HfTa4C2N2 (C2/m) | r2SCAN | average distance between N and its 6 nearest neighbours 2.230 Å | average distance between C and its 6 nearest neighbours 2.197 Å
Ti8Si2C3N (Cm) | r2SCAN | average distance between N and its 6 nearest neighbours 2.128 Å | average distance between C and its 6 nearest neighbours 2.142 Å
Ta4HfC3N (Cm) | r2SCAN | average distance between N and its 6 nearest neighbours 2.230 Å | average distance between C and its 6 nearest neighbours 2.213 Å
HfY4C3N2 (Cm) | r2SCAN | average distance between N and its 6 nearest neighbours 2.435 Å | average distance between C and its 6 nearest neighbours 2.478 Å